DFT results

When the (100) surface of TaFe2Pt (I-4m2) (5.6 Å film) is calculated with optB88-vdW, the density of states within about 0.2 eV of the Fermi level is 1.172 states/eV per atom, the spin polarisation near the Fermi level is -43.19 % and the largest spin moment on one atom is 2.772 μB.
When D022 VAl3 (I4/mmm) is calculated with HSE06 hybrid DFT, the density of states within about 0.4 eV of the Fermi level is 0.194 states/eV per atom.
We ran HSE06 hybrid DFT on a neutral Ag vacancy (V_Ag) (site 1 of 2) in Ba5Ag2Sn (Fmmm) (32-atom cell, from the pure elements) (remark: doubtful: it includes the strain energy of another functional's geometry) and found that its formation energy is 0.86 eV.
We ran PET-OMat-S+D3(BJ) (machine-learned potential) on In2Al5GeSb6 (P1) (middle pair) (remark: doubtful: the cells may differ in a second way, such as a distortion that only some of them made, so their differences needn't come from the stated change) and found that its interaction energy of the pair (negative for attraction) is 0.296 eV.
We ran PET-OMat-S (machine-learned potential) on Mo2Pd3 (I4/mmm) and found that its volume is 15.2 Å³/atom.
When Sr2IrAuIn4 (Amm2) is calculated with BEEF-vdW, the density of states within about 0.2 eV of the Fermi level is 0.512 states/eV per atom.
When the (110) CuInSn surface (F-43m) (17.8 Å film) is calculated with r2SCAN meta-GGA, the work function is 4.36 eV.
We ran DFT (PBEsol) on NaLiB12C2 (Pm) and found that its mean electron effective mass is 0.33 m_e.